DFT results

We ran PET-OMAD-S+D3(BJ) (machine-learned potential) on ordered In0.25Ga0.75Te (space group P3m1) and found that its E_form is -0.23 eV/atom.